Simulation summary

Crystal & Symmetry & System & Method & Remark & Result \\
\hline
ferroelectric orthorhombic hafnium oxide & - & substitutional N impurity at the O site (N$_{\mathrm{O}}$), on the O site with 3 Hf neighbours at a mean 2.10 Å, net spin 1 μB at charge +2 and 0 μB at charge +1, in a metastable form at charge +1 & DD-r²SCAN & such values missed their lab check & reorganization energy in charge state +2, from the optimized geometry of charge state +1 1.29 eV; electron–phonon coupling strength (Huang–Rhys factor) in charge state +2, from the geometry of charge state +1 32; energy of the effective phonon mode at charge +2, 1D configuration coordinate for the +2/+1 transition 35 meV; reorganization energy in charge state +1, from the optimized geometry of charge state +2 1.27 eV; electron–phonon coupling strength (Huang–Rhys factor) in charge state +1, from the geometry of charge state +2 35; energy of the effective phonon mode at charge +1, 1D configuration coordinate for the +2/+1 transition 31 meV \\
4H-silicon carbide & - & complex of a substitutional vanadium impurity at the Si site and a substitutional Sc impurity at the Si site, on the quasi-cubic site of Si and the quasi-cubic site of Si, net spin 1 μB at charge +1 and 0 μB at charge 0, in a metastable form at charge 0 & DD-r²SCAN & such values missed their lab check & reorganization energy in charge state +1, from the optimized geometry of charge state 0 0.38 eV; electron–phonon coupling strength (Huang–Rhys factor) in charge state +1, from the geometry of charge state 0 6.5; energy of the effective phonon mode at charge +1, 1D configuration coordinate for the +1/0 transition 50 meV; reorganization energy in charge state 0, from the optimized geometry of charge state +1 0.47 eV; electron–phonon coupling strength (Huang–Rhys factor) in charge state 0, from the geometry of charge state +1 8.0; energy of the effective phonon mode at charge 0, 1D configuration coordinate for the +1/0 transition 53 meV \\
β-silicon nitride & P6$_3$/m & C–B complex (C$_{\mathrm{Si}}$–B$_{\mathrm{Si}}$), net spin 1 μB at charge -2 and 0 μB at charge -3 & HISS & the pair isn't bound at some charges; such values missed their lab check & reorganization energy in charge state -2, from the optimized geometry of charge state -3 2.82 eV; reorganization energy in charge state -3, from the optimized geometry of charge state -2 2.12 eV \\
diamond cubic silicon & Fd$\bar{3}$m & F–Zn complex (F$_{\mathrm{i}}$–Zn$_{\mathrm{Si}}$), net spin 2 μB at charge +1 and 1 μB at charge 0 & HISS & the spin is unsure; from an extrapolated curve; such values missed their lab check & reorganization energy in charge state +1, from the optimized geometry of charge state 0 0.20 eV; electron–phonon coupling strength (Huang–Rhys factor) in charge state +1, from the geometry of charge state 0 14 \\